Simulation summary

According to r²SCAN, HfNbO4 (P21/c, No. 14) has a nearest neighbours (Nb–O) of 2.01 Å and a nearest neighbours (Hf–O) of 2.07 Å. At the r²SCAN level, Rb2SnW3O12 (C2, No. 5) shows a field gradient Vzz (Rb) of -1.77 ×10²¹ V/m², a field gradient's asymmetry (Rb) of 0.66, a quadrupole coupling size (Rb) of 5.70 MHz, a highest NQR line (Rb) of 3.05 MHz, a field gradient Vzz (Sn) of -1.42 ×10²¹ V/m² and a field gradient's asymmetry (Sn) of 0.72. At the r2SCAN+rVV10 level, C15H8BrCl2FO (Pc, No. 7) shows an electron mass (along [10−1]) of 3.2 m_e, an electron mass (at 7° from [101]) of 30 m_e and an electron mass (along b) of 34 m_e. At the r²SCAN level, WCr2Al (Imm2) shows an electrons per atom (filled shells, W 5d) of 5.0, a band centre from the Fermi level (filled shells, W 5d) of -2.70 eV, an electrons per atom (filled shells, Cr 3d) of 5.1, a band centre from the Fermi level (filled shells, Cr 3d) of -2.23 eV, an electrons per atom (filled shells, Al 3p) of 2.4 and a band centre from the Fermi level (filled shells, Al 3p) of -3.49 eV.